formula; space group; case; functional; remark; result
CaMg3Zn; #107; -; SevenNet-0 (machine-learned potential); doubtful: the cell is unstable against strain in DFT; "shear modulus (VRH average) 7.69 GPa; aggregate Young's modulus Y (VRH) 21.47 GPa; second-order elastic constant C11 35.60 GPa; second-order elastic constant C12 34.45 GPa; second-order elastic constant C13 28.86 GPa; second-order elastic constant C33 60.17 GPa"
Be2SSe; P-4m2; at 3 GPa; PBEsol; -; calculated lowest direct band-gap energy E_dir 2.460 eV
Ba4AsBiO; #107; at the lattice parameters of Ba4SbBiO; r2SCAN0; -; calculated lowest direct band-gap energy E_dir 2.110 eV
CuAsSe; #62; -; PBEsol; without LO-TO splitting; highest-frequency Γ mode without LO–TO splitting 264 cm^-1